Calculated properties

## RhAl3 (Pm-3m)
MACE-MPA-0 (machine-learned potential) results
lowest zone-center optical phonon frequency (negative if imaginary): 129.2 1/cm

## trigonal In6P5As (P3m1, trigonal)
GFN1-xTB (tight binding) results
lowest zone-center optical phonon frequency (negative if imaginary): 24.91 1/cm

## Ruddlesden–Popper KLaTiO4
MACE-MPA-0 (machine-learned potential) results
lowest zone-center optical phonon frequency (negative if imaginary): 53.63 1/cm

## lonsdaleite Ge, at 1.5 GPa
AM05 results
lowest zone-center optical phonon frequency (negative if imaginary): 48.98 1/cm

## tetragonal PbSi2N4 (I-42d, tetragonal)
GFN1-xTB (tight binding) results
lowest zone-center optical phonon frequency (negative if imaginary): 86.55 1/cm

## hexagonal ordered Si0.5Sn0.5 (P63mc, hexagonal), under uniaxial strain of +2% in the [1-100] direction
GFN1-xTB (tight binding) results
lowest zone-center optical phonon frequency (negative if imaginary): 25.09 1/cm

## ScGaO3 (R32), -2.4% biaxial strain in the (0001) plane
SevenNet-l3i5 (machine-learned potential) results
lowest zone-center optical phonon frequency (negative if imaginary): 162.6 1/cm

## trigonal ordered In0.5Ga0.5Sb (P3m1, trigonal)
PET-OMAD-S (machine-learned potential) results
lowest zone-center optical phonon frequency (negative if imaginary): 28.50 1/cm

## cubic BaB6 (Pm-3m, cubic), (110) biaxial strain, ε = -3.6%
PBE+D3(BJ) results
lowest zone-center optical phonon frequency (negative if imaginary): 187.5 1/cm

## tetragonal YGaN2 (P-4m2, tetragonal), in the InGaN2 lattice
DFT (PBE) results
lowest zone-center optical phonon frequency (negative if imaginary): 155.4 1/cm

## ZnGeI4, 2D slab
PET-OMat-S (machine-learned potential) results
lowest zone-center optical phonon frequency (negative if imaginary): 25.36 1/cm

## cubic Li2CuAs (Fm-3m, cubic), in the Li2NaAs lattice
SevenNet-0 (machine-learned potential) results
lowest zone-center optical phonon frequency (negative if imaginary): -72.71 1/cm

## tetragonal ZrO2, under uniaxial strain of +1% in the [001] direction
CHGNet 0.3.0 (machine-learned potential) results
lowest zone-center optical phonon frequency (negative if imaginary): 110.4 1/cm

## TaMn2 Laves phase, (0001) in-plane biaxial strain of +1.6%, no out-of-plane cell relaxation
CHGNet 0.3.0 (machine-learned potential) results
lowest zone-center optical phonon frequency (negative if imaginary): 21.71 1/cm

## marcasite-type OsP2, under uniaxial strain of +1% in the [100] direction
DFT (PBEsol) results
lowest zone-center optical phonon frequency (negative if imaginary): 153.9 1/cm

## cubic ordered Si0.375Ge0.625 (P-43m, cubic), (001) biaxial strain, ε = +1%
CHGNet 0.3.0 (machine-learned potential) results
lowest zone-center optical phonon frequency (negative if imaginary): 29.40 1/cm